Relaxed structures from a DFT study of an adlayer of Me-amd on Al/Cu-terminated θ-CuAl2(101)

They can include metastable forms and reference structures, such as a clean host or a free molecule. Learned potentials proposed many of the starting structures, and made any amorphous part.

A slab (Al48C20Cu24H45N10), relaxed in rev-vdW-DF2 with the first 30 atoms held:
147
Lattice="12.0884 0 0 -3.0221 11.6434 0 0 0 25" pbc="T T F"
Al 3.979 2.763 6
Al 10.023 2.763 6
Al 0.957 6.644 6
Al 7.001 6.644 6
Al -2.065 10.525 6
Al 3.979 10.525 6
Cu 0 1.254 6.348
Cu 6.044 1.254 6.348
Cu 3.022 5.135 6.348
Cu 9.066 5.135 6.348
Cu 0 9.016 6.348
Cu 6.044 9.016 6.348
Al 0.957 3.626 6.696
Al 7.001 3.626 6.696
Al 3.979 7.507 6.696
Al 10.023 7.507 6.696
Al 0.957 11.388 6.696
Al 7.001 11.388 6.696
Al 2.065 1.235 7.896
Al 8.11 1.235 7.896
Al -0.957 5.116 7.896
Al 5.088 5.116 7.896
Al 2.065 8.997 7.896
Al 8.11 8.997 7.896
Cu 3.022 3.607 8.244
Cu 9.066 3.607 8.244
Cu 0 7.488 8.244
Cu 6.044 7.488 8.244
Cu 3.022 11.369 8.244
Cu 9.066 11.369 8.244
Al 5.002 2.058 8.554
Al 11.067 2.076 8.577
Al 2.016 5.948 8.576
Al 8.045 5.962 8.614
Al 5.021 9.84 8.566
Al -0.952 9.877 8.576
Al 6.964 3.561 9.594
Al 10.017 7.506 9.614
Al 6.992 11.354 9.62
Al 0.929 3.569 9.656
Al 3.959 7.463 9.65
Al 1.01 11.367 9.655
Cu 9.103 9.833 10.131
Cu 2.89 1.939 10.246
Cu 8.988 2.105 10.237
Cu -0.123 5.936 10.17
Cu 5.997 5.887 10.211
Cu 2.999 9.813 10.193
Al 3.994 4.157 10.495
Al 10.013 4.369 10.454
Al 0.851 8.237 10.462
Al 6.673 8.285 10.518
Al 0.651 0.6 10.573
Al 6.755 0.611 10.71
Al 1.973 5.711 11.491
Cu 8.811 8.061 11.705
Cu 9.012 0.358 11.8
Cu -0.276 11.633 11.774
Cu 6.048 4.06 11.868
Cu -0.074 4.312 11.937
Cu 3.011 8.011 11.859
Al 4.737 1.886 12.002
Al 4.832 9.851 12.017
Al 10.955 2.047 12.085
Al 7.603 10.23 12.094
Al 4.551 6.184 12.207
Al -1.216 9.362 12.198
Al 1.573 10.113 12.23
Al 1.684 2.66 12.267
Al 7.534 6.085 12.346
Al -1.639 6.41 12.329
Al 8.224 3.197 12.361
H 0.779 7.558 13.629
N 2.421 8.83 13.748
H 0.156 0.432 13.822
H 6.282 0.846 13.92
N 4.34 1.621 13.954
N 10.604 1.698 14.037
N 4.425 9.951 13.986
N 2.203 2.549 14.144
H 2.936 4.93 14.113
N 4.785 5.859 14.112
N 6.896 6.764 14.147
H 8.385 8.218 14.205
N -1.26 9.062 14.198
H 5.8 11.485 14.216
N 8.636 2.918 14.257
N -1.353 6.724 14.257
H -0.937 11.119 14.289
H 0.814 4.058 14.444
H 10.809 4.647 14.386
C 1.517 7.869 14.37
H 6.796 3.849 14.545
C 3.413 9.303 14.544
C 11.492 0.678 14.586
C 5.425 0.898 14.611
C 3.276 1.937 14.687
H 2.056 6.967 14.692
C 9.638 2.204 14.805
C 3.756 5.125 14.815
C 5.834 6.296 14.806
H 7.934 11.389 14.832
C 7.764 7.649 14.911
C -1.343 7.913 14.88
C 5.269 10.764 14.853
H 2.112 11.505 14.858
C -1.088 10.278 14.984
C 1.334 3.301 15.052
C -1.33 5.51 15.068
C 7.655 3.525 15.155
H 4.132 4.152 15.169
H 0.996 8.297 15.239
H 6.034 10.166 15.384
H -0.048 1.001 15.485
H 5.758 1.399 15.535
H 0.556 2.695 15.541
H 7.182 8.378 15.503
H 8.422 7.096 15.602
H -0.19 10.225 15.632
H -1.956 10.506 15.629
H 4.679 11.321 15.6
H 8.056 4.414 15.675
H 9.849 5.394 15.686
H -0.451 5.469 15.736
H 3.352 5.679 15.682
H 1.901 3.818 15.843
H 7.284 2.822 15.919
C 3.322 9.109 16.039
C 3.26 1.615 16.167
C 9.647 2.005 16.303
C 5.81 6.216 16.317
H 3.076 8.065 16.279
H 3.716 0.636 16.36
C -1.397 7.98 16.393
H 4.258 9.368 16.543
H 2.515 9.728 16.471
H 8.764 1.435 16.635
H 10.537 1.473 16.649
H 2.236 1.6 16.559
H 5.485 5.214 16.635
H 3.833 2.359 16.75
H 6.796 6.408 16.75
H -2.154 8.71 16.716
H 9.605 2.98 16.814
H 5.098 6.936 16.753
H -0.434 8.321 16.809
H -1.634 7.016 16.852

A slab (Al48C20Cu24H45N10), relaxed in rev-vdW-DF2 with the first 30 atoms held:
147
Lattice="12.0884 0 0 -3.0221 11.6434 0 0 0 25" pbc="T T F"
Al 3.979 2.763 6
Al 10.023 2.763 6
Al 0.957 6.644 6
Al 7.001 6.644 6
Al -2.065 10.525 6
Al 3.979 10.525 6
Cu 0 1.254 6.348
Cu 6.044 1.254 6.348
Cu 3.022 5.135 6.348
Cu 9.066 5.135 6.348
Cu 0 9.016 6.348
Cu 6.044 9.016 6.348
Al 0.957 3.626 6.696
Al 7.001 3.626 6.696
Al 3.979 7.507 6.696
Al 10.023 7.507 6.696
Al 0.957 11.388 6.696
Al 7.001 11.388 6.696
Al 2.065 1.235 7.896
Al 8.11 1.235 7.896
Al -0.957 5.116 7.896
Al 5.088 5.116 7.896
Al 2.065 8.997 7.896
Al 8.11 8.997 7.896
Cu 3.022 3.607 8.244
Cu 9.066 3.607 8.244
Cu 0 7.488 8.244
Cu 6.044 7.488 8.244
Cu 3.022 11.369 8.244
Cu 9.066 11.369 8.244
Al 2.01 5.974 8.546
Al 5.01 2.087 8.585
Al 11.111 2.076 8.636
Al 8.037 5.962 8.577
Al -1.013 9.8 8.578
Al 5.072 9.855 8.579
Al 6.975 3.606 9.59
Al 10.007 7.444 9.611
Al 0.938 11.373 9.634
Al 0.999 3.583 9.669
Al 3.952 7.471 9.65
Al 6.922 11.332 9.807
Cu 2.953 9.841 10.106
Cu 9.066 2.044 10.171
Cu -0.031 5.925 10.201
Cu 5.978 5.929 10.227
Cu 8.993 9.822 10.218
Al 1.188 0.383 10.262
Cu 3.061 2.167 10.369
Al 3.682 4.651 10.514
Al 1.005 8.24 10.502
Al 7.079 8.22 10.518
Al 6.904 0.544 10.564
Al 9.847 4.551 10.603
Al 5.083 9.795 11.483
Al -0.963 9.668 11.63
Cu 5.725 4.103 11.787
Cu 0.014 4.182 11.836
Cu 3.031 0.304 11.884
Cu 9.187 8.017 11.874
Cu 3.07 8.276 11.915
Al 7.869 5.862 12.004
Al 1.973 6.039 11.965
Cu 9.008 0.455 12.15
Al 7.669 2.757 12.068
Al 8.445 11.416 12.086
Al 5.051 1.732 12.316
Al 1.135 2.024 12.312
Al -0.847 6.866 12.345
Al 5.142 7.084 12.265
Al 1.862 10.491 12.349
Al 10.549 2.403 12.354
H 3.397 4.48 13.714
H 7.569 9.408 13.744
N 1.789 5.793 13.927
N 8.882 11.034 13.916
H 9.418 4.809 13.958
N 7.572 5.766 13.973
N 1.281 1.19 14.13
N 5.692 7.109 14.137
N 8.913 0.63 14.172
N -0.279 6.804 14.215
H 4.4 10.824 14.161
N 5.264 1.427 14.309
N 10.4 2.388 14.3
H 2.879 2.49 14.346
N 1.958 10.752 14.299
H 5.717 3.458 14.406
H -0.271 3.903 14.436
H 1.793 8.678 14.369
H 4.335 8.661 14.361
C 2.936 5.098 14.503
C 8.17 9.911 14.52
C 8.564 4.938 14.639
H 9.887 7.496 14.575
C 0.622 0.149 14.661
C 0.855 6.289 14.731
C 6.638 6.346 14.714
C 9.619 1.479 14.907
H 8.181 3.928 14.87
H 3.715 5.79 14.852
H 8.856 9.163 14.944
C 5.016 11.371 14.883
C 5.073 0.271 14.96
C 2.23 1.883 14.986
C 4.914 7.983 15.005
C 5.518 2.627 15.103
C 11.202 3.287 15.113
C -1.263 7.363 15.135
C 1.749 9.531 15.067
H 2.648 4.442 15.335
H 7.477 10.24 15.312
H 2.875 1.191 15.539
H -0.964 8.356 15.521
H 5.571 10.63 15.486
H 7.37 0.268 15.569
H 8.935 5.402 15.565
H 4.186 7.449 15.646
H 0.764 9.513 15.568
H 1.739 2.554 15.716
H 4.665 2.921 15.744
H 10.593 3.967 15.736
H 5.563 8.583 15.664
H 6.409 2.515 15.75
H -0.201 2.746 15.786
H 2.525 9.375 15.838
H -1.465 6.705 15.997
C -2.184 11.442 16.116
C 6.627 6.146 16.215
C 1.054 6.289 16.23
H -1.273 10.825 16.223
C 9.509 1.441 16.416
C 4.968 0.225 16.473
H 6.932 5.125 16.477
H 2.113 6.197 16.495
H 9.068 10.866 16.523
H 5.631 6.324 16.634
H 0.974 0.695 16.735
H 8.537 1.855 16.74
H 0.511 5.452 16.703
H 7.327 6.838 16.716
H 0.672 7.217 16.676
H 9.55 0.408 16.792
H 1.029 11.34 16.778
H 4.957 1.218 16.93
H 10.297 2.018 16.909
H 2.784 11.301 16.908

A slab (Al48C24Cu24H54N12), relaxed in rev-vdW-DF2 with the first 30 atoms held:
162
Lattice="12.0884 0 0 -3.0221 11.6434 0 0 0 25" pbc="T T F"
Al 3.979 2.763 6
Al 10.023 2.763 6
Al 0.957 6.644 6
Al 7.001 6.644 6
Al -2.065 10.525 6
Al 3.979 10.525 6
Cu 0 1.254 6.348
Cu 6.044 1.254 6.348
Cu 3.022 5.135 6.348
Cu 9.066 5.135 6.348
Cu 0 9.016 6.348
Cu 6.044 9.016 6.348
Al 0.957 3.626 6.696
Al 7.001 3.626 6.696
Al 3.979 7.507 6.696
Al 10.023 7.507 6.696
Al 0.957 11.388 6.696
Al 7.001 11.388 6.696
Al 2.065 1.235 7.896
Al 8.11 1.235 7.896
Al -0.957 5.116 7.896
Al 5.088 5.116 7.896
Al 2.065 8.997 7.896
Al 8.11 8.997 7.896
Cu 3.022 3.607 8.244
Cu 9.066 3.607 8.244
Cu 0 7.488 8.244
Cu 6.044 7.488 8.244
Cu 3.022 11.369 8.244
Cu 9.066 11.369 8.244
Al 5.037 2.074 8.586
Al 11.081 2.074 8.586
Al 2.023 5.954 8.595
Al 8.067 5.954 8.595
Al -1.003 9.836 8.594
Al 5.041 9.836 8.595
Al 0.918 3.61 9.609
Al 6.962 3.61 9.609
Al 3.955 7.482 9.608
Al 9.999 7.482 9.608
Al 0.924 11.373 9.601
Al 6.968 11.373 9.601
Cu 2.969 2.072 10.166
Cu 9.013 2.072 10.166
Cu -0.042 5.943 10.152
Cu 6.002 5.943 10.152
Cu 2.981 9.824 10.182
Cu 9.026 9.824 10.182
Al 0.717 0.616 10.55
Al 6.761 0.616 10.55
Al 3.801 4.471 10.562
Al 9.846 4.471 10.562
Al 0.768 8.351 10.554
Al 6.812 8.351 10.554
Cu 2.818 0.365 11.793
Cu 8.862 0.365 11.793
Cu -0.136 4.269 11.835
Cu 5.908 4.269 11.835
Cu 2.879 8.088 11.806
Cu 8.923 8.088 11.806
Al 4.985 1.94 12.108
Al 11.029 1.94 12.108
Al -1.097 9.668 12.077
Al 4.947 9.667 12.077
Al 1.883 2.957 12.206
Al 7.926 2.956 12.206
Al 2.008 5.792 12.151
Al 8.052 5.792 12.15
Al -1.09 6.804 12.218
Al 4.954 6.804 12.218
Al 1.807 10.688 12.17
Al 7.85 10.688 12.17
N 5.114 1.581 14.098
N 11.159 1.581 14.098
N 2.206 3.168 14.12
N 8.25 3.168 14.121
N 2.276 5.481 14.134
N 8.32 5.481 14.133
N -0.717 7.071 14.121
N 5.328 7.071 14.122
H 1.526 8.904 14.126
H 7.569 8.905 14.127
N -1.06 9.362 14.08
N 4.984 9.362 14.079
N 2.011 10.905 14.088
N 8.055 10.905 14.088
H -1.563 11.349 14.088
H 4.482 11.35 14.087
H 2.687 1.18 14.188
H 8.733 1.181 14.191
H -0.157 5.098 14.244
H 5.886 5.098 14.245
H 8.917 7.437 14.247
H 4.644 3.578 14.258
H 10.689 3.578 14.258
H 2.874 7.436 14.25
C 5.103 0.42 14.756
C 11.147 0.421 14.756
C 2.22 4.324 14.795
C 8.264 4.325 14.794
C -0.874 8.237 14.769
C 5.17 8.238 14.769
C 1.877 9.667 14.83
C 7.921 9.667 14.831
C -1.173 10.615 14.796
C 4.871 10.616 14.795
C 2.232 1.922 14.855
C 8.276 1.923 14.856
C 5.11 2.807 14.877
C 11.154 2.807 14.876
C -0.61 5.851 14.899
C 5.434 5.851 14.9
C 2.398 6.699 14.906
C 8.442 6.7 14.904
H 1.228 1.565 15.113
H 7.272 1.565 15.113
H 0.08 3.15 15.114
H 6.124 3.15 15.114
H 4.458 5.468 15.22
H 10.502 5.468 15.219
H 1.427 7.111 15.202
H 7.472 7.111 15.203
H 2.828 9.311 15.25
H 8.872 9.31 15.249
H -0.203 10.984 15.152
H 5.842 10.984 15.152
H 1.152 9.737 15.652
H 7.196 9.738 15.653
H -1.853 10.574 15.657
H 4.191 10.575 15.657
H 2.823 1.969 15.777
H 8.866 1.971 15.779
H 4.551 2.731 15.82
H 10.595 2.731 15.819
H 0.013 5.956 15.798
H 6.058 5.957 15.798
H 3.007 6.58 15.811
H 9.054 6.582 15.808
C 5.152 0.407 16.274
C 11.197 0.408 16.273
C 2.173 4.301 16.312
C 8.218 4.303 16.312
C -0.823 8.239 16.285
C 5.221 8.239 16.285
H 0.142 7.846 16.645
H 6.186 7.846 16.645
H 4.159 0.619 16.706
H 10.203 0.619 16.706
H -0.203 1.174 16.654
H 5.841 1.173 16.654
H 1.602 3.44 16.68
H 7.641 3.445 16.68
H 3.187 4.234 16.746
H 9.231 4.229 16.745
H 1.707 5.207 16.715
H 7.757 5.211 16.715
H -1.602 7.587 16.708
H 4.442 7.587 16.707
H -0.947 9.238 16.71
H 5.096 9.239 16.71
H 2.454 11.081 16.665
H 8.499 11.082 16.665

A slab (Al48C24Cu24H54N12), relaxed in rev-vdW-DF2 with the first 30 atoms held:
162
Lattice="12.0884 0 0 -3.0221 11.6434 0 0 0 25" pbc="T T F"
Al 3.979 2.763 6
Al 10.023 2.763 6
Al 0.957 6.644 6
Al 7.001 6.644 6
Al -2.065 10.525 6
Al 3.979 10.525 6
Cu 0 1.254 6.348
Cu 6.044 1.254 6.348
Cu 3.022 5.135 6.348
Cu 9.066 5.135 6.348
Cu 0 9.016 6.348
Cu 6.044 9.016 6.348
Al 0.957 3.626 6.696
Al 7.001 3.626 6.696
Al 3.979 7.507 6.696
Al 10.023 7.507 6.696
Al 0.957 11.388 6.696
Al 7.001 11.388 6.696
Al 2.065 1.235 7.896
Al 8.11 1.235 7.896
Al -0.957 5.116 7.896
Al 5.088 5.116 7.896
Al 2.065 8.997 7.896
Al 8.11 8.997 7.896
Cu 3.022 3.607 8.244
Cu 9.066 3.607 8.244
Cu 0 7.488 8.244
Cu 6.044 7.488 8.244
Cu 3.022 11.369 8.244
Cu 9.066 11.369 8.244
Al 5.04 2.077 8.587
Al 11.084 2.077 8.586
Al 2.026 5.957 8.595
Al 8.07 5.956 8.595
Al -1 9.84 8.595
Al 5.044 9.84 8.595
Al 0.918 3.614 9.613
Al 6.962 3.615 9.613
Al 3.953 7.487 9.611
Al 9.998 7.487 9.611
Al 0.924 11.379 9.606
Al 6.968 11.379 9.606
Cu 2.971 2.082 10.167
Cu 9.015 2.082 10.167
Cu -0.039 5.953 10.153
Cu 6.005 5.953 10.153
Cu 2.982 9.835 10.181
Cu 9.026 9.835 10.181
Al 0.724 0.622 10.55
Al 6.767 0.623 10.55
Al 3.808 4.479 10.562
Al 9.853 4.478 10.563
Al 0.769 8.362 10.555
Al 6.813 8.361 10.555
Cu 2.825 0.384 11.8
Cu 8.868 0.384 11.799
Cu -0.127 4.286 11.839
Cu 5.916 4.286 11.839
Cu 2.882 8.108 11.808
Cu 8.925 8.107 11.806
Al 4.991 1.955 12.096
Al 11.035 1.955 12.094
Al 2.013 5.81 12.141
Al 8.056 5.809 12.14
Al -1.095 9.687 12.067
Al 4.949 9.687 12.069
Al 1.894 2.973 12.217
Al 7.937 2.972 12.217
Al -1.085 6.823 12.222
Al 4.959 6.823 12.224
Al 1.813 10.701 12.18
Al 7.856 10.701 12.179
N 5.122 1.619 14.086
N 11.166 1.618 14.085
N 2.214 3.206 14.134
N 8.258 3.206 14.133
N 2.285 5.52 14.125
N 8.329 5.519 14.123
N -0.72 7.107 14.127
N 5.324 7.106 14.129
N -1.064 9.398 14.07
N 4.98 9.398 14.072
N 2.017 10.943 14.1
N 8.061 10.942 14.098
H -1.543 11.393 14.059
H 4.501 11.392 14.061
H 2.718 1.225 14.242
H 8.761 1.225 14.241
H 4.676 3.623 14.212
H 10.716 3.622 14.212
H 2.845 7.488 14.209
H 8.89 7.487 14.207
H 1.499 8.952 14.173
H 7.545 8.951 14.169
H -0.131 5.144 14.272
H 5.913 5.144 14.274
C 5.111 0.465 14.756
C 11.155 0.465 14.754
C 11.159 2.853 14.849
C 2.227 4.369 14.796
C 8.272 4.369 14.796
C -0.878 8.278 14.766
C 5.166 8.277 14.768
C -1.168 10.658 14.776
C 4.876 10.658 14.778
C 2.237 1.969 14.885
C 8.282 1.969 14.885
C 5.115 2.853 14.851
C -0.604 5.894 14.915
C 5.441 5.894 14.917
C 2.402 6.746 14.884
C 8.446 6.746 14.883
C 1.875 9.717 14.86
C 7.92 9.716 14.857
H 1.23 1.603 15.121
H 7.275 1.604 15.124
H 0.083 3.188 15.105
H 6.126 3.186 15.112
H -0.197 11.016 15.137
H 5.848 11.016 15.139
H 4.467 5.496 15.227
H 10.51 5.496 15.224
H 1.432 7.14 15.207
H 7.477 7.141 15.205
H 2.828 9.349 15.269
H 8.872 9.349 15.265
H -1.855 10.631 15.632
H 4.19 10.631 15.635
H 1.165 9.81 15.693
H 7.21 9.808 15.69
H 2.802 2.036 15.823
H 8.849 2.036 15.821
H 4.53 2.794 15.779
H 10.579 2.793 15.78
H 0.005 6.015 15.821
H 6.05 6.015 15.823
H 3.04 6.646 15.772
H 9.084 6.646 15.771
C 5.156 0.467 16.274
C 11.202 0.466 16.272
C 2.173 4.361 16.314
C 8.221 4.361 16.313
C -0.823 8.291 16.282
C 5.222 8.291 16.284
H -0.235 1.264 16.649
H 0.155 7.93 16.641
H 6.2 7.93 16.642
H 4.151 0.632 16.701
H 10.198 0.634 16.7
H 5.805 1.267 16.652
H 1.555 3.532 16.684
H 7.604 3.533 16.685
H 9.229 4.24 16.75
H 1.754 5.291 16.709
H 7.803 5.292 16.709
H -1.581 7.619 16.713
H 4.465 7.618 16.715
H -0.977 9.289 16.701
H 5.069 9.289 16.703
H 2.503 11.16 16.674
H 8.546 11.158 16.672
H 3.179 4.24 16.753

A slab (Al48C28Cu24H63N14), relaxed in rev-vdW-DF2 with the first 30 atoms held:
177
Lattice="12.0884 0 0 -3.0221 11.6434 0 0 0 25" pbc="T T F"
Al 3.979 2.763 6
Al 10.023 2.763 6
Al 0.957 6.644 6
Al 7.001 6.644 6
Al -2.065 10.525 6
Al 3.979 10.525 6
Cu 0 1.254 6.348
Cu 6.044 1.254 6.348
Cu 3.022 5.135 6.348
Cu 9.066 5.135 6.348
Cu 0 9.016 6.348
Cu 6.044 9.016 6.348
Al 0.957 3.626 6.696
Al 7.001 3.626 6.696
Al 3.979 7.507 6.696
Al 10.023 7.507 6.696
Al 0.957 11.388 6.696
Al 7.001 11.388 6.696
Al 2.065 1.235 7.896
Al 8.11 1.235 7.896
Al -0.957 5.116 7.896
Al 5.088 5.116 7.896
Al 2.065 8.997 7.896
Al 8.11 8.997 7.896
Cu 3.022 3.607 8.244
Cu 9.066 3.607 8.244
Cu 0 7.488 8.244
Cu 6.044 7.488 8.244
Cu 3.022 11.369 8.244
Cu 9.066 11.369 8.244
Al 5.01 2.051 8.534
Al 11.081 2.052 8.581
Al 8.064 5.97 8.55
Al 2.134 6.063 8.577
Al -1.007 9.821 8.555
Al 5.072 9.912 8.593
Al 6.987 3.54 9.592
Al 0.988 3.58 9.582
Al 0.945 11.33 9.641
Al 9.992 7.433 9.743
Al 3.989 7.653 9.883
Al 7.026 11.37 9.897
Cu -0.011 5.966 10.06
Cu 5.951 5.976 10.149
Cu 2.966 2.024 10.209
Cu 9.089 9.75 10.186
Cu 9.053 2.13 10.262
Al 3.985 4.27 10.447
Al 10.081 4.458 10.444
Cu 3.023 9.947 10.41
Al 0.979 0.365 10.467
Al 7.175 0.537 10.52
Al 7.057 8.263 10.478
Al 0.925 8.624 10.54
Al 2.068 5.996 11.337
Al 5.144 1.967 11.443
Al 11.278 2.121 11.405
Al 8.077 5.827 11.421
Al 5.258 9.904 11.591
Cu 0.195 4.324 11.746
Cu 6.103 4.215 11.787
Cu 2.927 0.299 11.869
Cu 9.259 8.037 12.033
Cu 9.391 0.761 12.239
Al 4.517 6.227 12.189
Al -0.526 7.067 12.174
Cu 3.023 8.294 12.296
Al 8.088 10.379 12.35
Al 1.653 2.488 12.458
Al 8.028 3.064 12.616
Al -0.892 9.789 12.705
Al 1.875 11.217 12.875
H 6.637 7.735 13.119
H 7.029 0.386 13.278
H 10.571 3.366 13.519
N 6.542 9.785 13.523
H 4.145 2.122 13.586
H 4.003 3.896 13.559
H 10.14 5.068 13.625
H 0.383 4.768 13.752
H -0.022 0.832 13.948
H 5.166 8.315 13.948
C 6.246 8.412 13.891
N -2.65 10.402 13.885
H 6.165 4.712 13.967
N 0.005 6.826 14.004
N 9.016 8.164 14.014
C 3.727 2.99 14.117
N 4.593 6.083 14.097
H 8.39 6.175 14.115
N 9.68 0.319 14.201
N 2.284 2.836 14.22
C 10.047 4.102 14.153
N 8.666 3.702 14.343
N 3.162 7.88 14.319
C 6.828 0.325 14.369
C 0.541 0.083 14.516
H 1.585 0.414 14.529
C 0.591 5.582 14.467
H 1.688 5.668 14.528
N -0.223 9.074 14.484
C 6.469 10.706 14.534
N 5.399 0.318 14.611
C 5.631 5.293 14.735
C 9.174 9.288 14.671
H 2.182 9.665 14.71
H 4.298 11.05 14.705
H 7.289 1.218 14.817
C 8.834 6.943 14.763
H 6.691 8.108 14.845
C 3.905 6.932 14.873
C -0.018 7.828 14.889
H 0.083 11.076 14.913
H 10.526 2.053 15.002
H 4.229 2.959 15.085
H 10.625 4.135 15.079
H 9.803 6.568 15.117
C 2.804 8.943 15.229
C 9.894 1.226 15.318
H 6.372 5.925 15.251
C 1.732 3.087 15.447
H 5.234 4.567 15.446
H 0.194 5.255 15.435
H 0.162 0.12 15.541
C -0.088 10.143 15.451
C 8.137 3.747 15.606
H 8.18 7.059 15.641
H 3.705 9.468 15.584
H 8.946 1.592 15.735
N 0.532 2.68 15.748
C 5.034 0.517 15.929
N 7.026 3.115 15.872
H 3.218 4.591 15.887
C 6.187 10.342 15.972
H 10.446 0.734 16.131
H 2.265 8.61 16.128
H 5.854 9.309 16.09
H 0.771 10.005 16.113
H -0.962 10.311 16.088
N 3.834 0.922 16.225
C 9.123 9.27 16.177
C 2.542 3.923 16.423
C 4.113 6.91 16.375
C 0.139 7.484 16.36
H 5.418 11.006 16.381
H 9.765 4.997 16.454
H 8.197 8.795 16.525
H 1.078 6.951 16.559
H -2.149 8.648 16.569
H 9.194 10.261 16.634
H 7.067 10.49 16.607
C 8.841 4.488 16.732
H 4.61 6.003 16.721
H -0.668 6.794 16.657
H 4.727 7.772 16.685
H 7.014 0.659 16.81
H 3.159 7.003 16.911
C 6.048 0.185 17.015
H 1.875 4.537 17.045
H 0.089 8.361 17.01
C 0.024 2.982 17.066
H 3.143 3.301 17.099
H 3.185 10.741 17.089
H 11.138 2.489 17.206
H 5.447 2.822 17.197
C 6.439 3.295 17.184
H -0.151 4.068 17.248
H 8.158 5.239 17.161
H 9.075 3.782 17.545
H 6.297 4.359 17.469
C 3.362 0.829 17.59
H 2.281 1.045 17.601
H 0.682 2.639 17.889
H 5.711 0.536 17.996
H 7.034 2.836 18.001
H 0.477 11.466 18.037
H 3.841 1.547 18.289

A slab (Al48C28Cu24H63N14), relaxed in rev-vdW-DF2 with the first 30 atoms held:
177
Lattice="12.0884 0 0 -3.0221 11.6434 0 0 0 25" pbc="T T F"
Al 3.979 2.763 6
Al 10.023 2.763 6
Al 0.957 6.644 6
Al 7.001 6.644 6
Al -2.065 10.525 6
Al 3.979 10.525 6
Cu 0 1.254 6.348
Cu 6.044 1.254 6.348
Cu 3.022 5.135 6.348
Cu 9.066 5.135 6.348
Cu 0 9.016 6.348
Cu 6.044 9.016 6.348
Al 0.957 3.626 6.696
Al 7.001 3.626 6.696
Al 3.979 7.507 6.696
Al 10.023 7.507 6.696
Al 0.957 11.388 6.696
Al 7.001 11.388 6.696
Al 2.065 1.235 7.896
Al 8.11 1.235 7.896
Al -0.957 5.116 7.896
Al 5.088 5.116 7.896
Al 2.065 8.997 7.896
Al 8.11 8.997 7.896
Cu 3.022 3.607 8.244
Cu 9.066 3.607 8.244
Cu 0 7.488 8.244
Cu 6.044 7.488 8.244
Cu 3.022 11.369 8.244
Cu 9.066 11.369 8.244
Al 5.01 2.049 8.533
Al 8.065 5.97 8.549
Al 11.081 2.05 8.58
Al 2.136 6.063 8.575
Al -1.006 9.82 8.554
Al 5.074 9.912 8.594
Al 6.99 3.535 9.589
Al 0.99 3.576 9.579
Al 0.948 11.325 9.64
Al 9.998 7.428 9.742
Al 3.993 7.649 9.882
Al 7.033 11.365 9.898
Cu -0.003 5.962 10.059
Cu 5.958 5.97 10.147
Cu 2.971 2.019 10.21
Cu 9.094 9.744 10.185
Cu 9.06 2.126 10.264
Al 3.992 4.263 10.447
Al 10.091 4.452 10.444
Cu 3.028 9.944 10.412
Al 0.99 0.354 10.469
Al 7.186 0.53 10.52
Al 7.066 8.255 10.478
Al 0.934 8.617 10.54
Al 2.078 5.993 11.334
Al 5.152 1.96 11.44
Al 11.29 2.115 11.402
Al 8.085 5.821 11.418
Al 5.268 9.896 11.589
Cu 0.208 4.318 11.744
Cu 6.114 4.207 11.785
Cu 2.941 0.289 11.871
Cu 9.274 8.028 12.032
Cu 9.408 0.75 12.237
Al 4.528 6.221 12.186
Al -0.512 7.059 12.176
Cu 3.038 8.289 12.299
Al 8.107 10.371 12.353
Al 1.665 2.479 12.458
Al 8.045 3.061 12.611
Al -0.869 9.778 12.714
Al 1.894 11.205 12.87
H 6.656 7.725 13.123
H 7.055 0.368 13.271
H 10.595 3.352 13.514
N 6.568 9.775 13.528
H 4.164 2.107 13.58
H 4.023 3.881 13.553
H 10.165 5.055 13.615
H 0.405 4.754 13.746
C 6.268 8.403 13.896
N -2.625 10.386 13.888
H 0.007 0.816 13.954
H 6.184 4.699 13.957
N 0.027 6.811 14.004
N 9.038 8.148 14.014
H 5.188 8.308 13.955
C 3.747 2.976 14.112
C 10.071 4.091 14.146
N 4.612 6.07 14.093
H 8.416 6.158 14.11
N 9.707 0.309 14.2
N 2.304 2.823 14.217
N 8.69 3.693 14.337
N 3.182 7.868 14.322
C 6.854 0.311 14.362
C 0.567 0.065 14.523
H 1.611 0.394 14.541
C 0.616 5.567 14.462
H 1.713 5.653 14.519
N -0.198 9.058 14.491
C 6.496 10.697 14.536
N 5.426 0.304 14.605
C 5.651 5.28 14.728
C 9.198 9.27 14.672
H 2.211 9.656 14.719
H 4.326 11.038 14.703
H 7.316 1.205 14.807
C 8.857 6.925 14.76
H 6.715 8.097 14.849
C 3.927 6.919 14.872
C 0.008 7.811 14.892
H 0.109 11.059 14.926
H 10.552 2.046 14.997
H 4.251 2.944 15.078
H 10.649 4.126 15.072
H 9.827 6.551 15.116
H 6.394 5.912 15.241
C 2.833 8.931 15.234
C 9.921 1.219 15.316
C 1.757 3.073 15.447
H 5.258 4.554 15.44
H 0.223 5.237 15.431
H 0.184 0.101 15.546
C -0.061 10.124 15.46
C 8.162 3.735 15.601
H 8.201 7.039 15.637
H 3.737 9.453 15.584
H 8.973 1.585 15.732
N 0.557 2.666 15.751
C 5.063 0.504 15.923
N 7.05 3.106 15.866
H 3.242 4.577 15.882
C 6.219 10.335 15.976
H 10.474 0.729 16.13
H 2.297 8.601 16.135
H 5.885 9.303 16.096
H 0.799 9.984 16.122
H -0.934 10.29 16.1
N 3.864 0.908 16.222
C 9.15 9.247 16.179
C 2.57 3.908 16.421
C 4.14 6.895 16.373
C 0.171 7.462 16.361
H 5.452 11.001 16.387
H 9.795 4.978 16.451
H 8.223 8.774 16.527
H 1.113 6.932 16.555
H -2.122 8.622 16.566
H 9.224 10.237 16.639
H 7.102 10.482 16.607
C 8.871 4.47 16.728
H 4.636 5.985 16.717
H -0.633 6.768 16.658
H 4.76 7.754 16.681
H 7.044 0.653 16.8
H 3.19 6.992 16.914
C 6.08 0.174 17.008
H 1.906 4.519 17.048
H 0.119 8.337 17.014
C 0.054 2.967 17.072
H 3.176 3.285 17.092
H 3.222 10.731 17.08
H 11.169 2.472 17.215
H 5.474 2.81 17.194
C 6.466 3.283 17.179
H 8.191 5.22 17.162
H -0.122 4.052 17.254
H 9.105 3.76 17.538
H 6.324 4.347 17.465
C 3.395 0.815 17.588
H 2.314 1.03 17.602
H 0.715 2.623 17.892
H 5.744 0.523 17.989
H 7.062 2.825 17.995
H 0.513 11.453 18.036
H 3.875 1.534 18.286
